compound, symmetry, case, method, IP (G0W0) [eV], one-shot GW electron affinity at the most stable facet [eV]
Li₂C₂H₂N₁₀·3H₂O, No. 2, (100) face, band alignment in G0W0 (on r2SCAN's bands), 7.29, 0.22